compound & space group & functional & remark & ΔH$_{f}$ [eV/atom] \\
\hline
Mg$_{4}$Mn$_{4}$SnSi$_{2}$Ge & I4mm, No. 107 & DFT-LDA & - & -0.14 \\
Fr$_{2}$PI$_{3}$Br$_{2}$ & Cm, No. 8 & DFT (PBEsol) & - & -1.06 \\
Be2ZnCdSe4 & Pc & OFR2 & doubtful: it includes the strain energy of another functional's geometry & -0.77 \\
LaScP$_{2}$ & P4/mmm, No. 123 & DFT (PBEsol) & - & -1.37 \\
W$_{2}$CuAl$_{5}$ & P4/mmm, No. 123 & hybrid DFT (HSE06) & doubtful: it includes the strain energy of another functional's geometry & -0.17 \\
O8 S1 Se1 W2 & Cm & DFT (r2SCAN) & - & -1.42 \\
Pb4Te4SeS & P2/m & DFT (r2SCAN) & doubtful: it includes the strain energy of another functional's geometry & -0.28 \\
HfNiC & P-62m & DFT (PBEsol) & - & -0.41 \\
ZnHfO3 & R3c & hybrid DFT (HSE06) & - & -2.73 \\
Au3In & Pm-3m & r2SCAN+rVV10 & - & -0.12 \\
CaLaAlGaSi2 & C2/m & DFT (PBEsol) & - & -0.56 \\
Pt$_{7}$Ga & Fm$\bar{3}$m, No. 225 & hybrid DFT (HSE06) & doubtful: it includes the strain energy of another functional's geometry & -0.29 \\